{"formula": "hydrogen-terminated silicon (100)-(2×1) with one hydrogen atom at each end of every dimer", "case": "band of the rock of CH3 bonded to N (the 3rd highest in wavenumber of 3 such; 4 modes per cell) at the reacting site after the step Si-H* + HfCp(NMe2)3 → Si-Hf(C5H5)(NMe2)2* + HNMe2, computational cell 1.2 nm² in area", "xc": "r²SCAN+rVV10", "remark": "not checked against measurements; this method's intensities are noisy on Si and Ge, and weak ones by twofold or more; the product may have lower forms", "infrared intensity per cell for polarization perpendicular to the surface [km/mol]": 1.7}